We ran HSE06 on an O vacancy with 2 La in place of 2 Hf beside it near the interface of orthorhombic HfO2(100) on amorphous SiO2 (0.3 Å deep in the o-phase HfO₂, relative to interface 1) (remark: one site in one model; this method missed its lab check) and found that its Fermi-contact term A_iso for O-17, atom of highest spin density, q = +1 is -38.6 MHz.

We ran HSE06 on interstitial O near the interface in model 2 of a-SiO₂ on a-InGaZnO₄ (6.3 Å into the amorphous InGaZnO4 from interface 2, bonded to 1 Ga + 1 In + 1 Zn at charge +2, bonded to 1 Ga + 1 In + 1 Zn at charge -2) (remark: one site in one model; the defect moves or rebonds away from this site; its depth differs with its charge; this method missed its lab check) and found that its Fermi-contact term A_iso for O-17, atom of highest spin density, q = -1 is -41.6 MHz.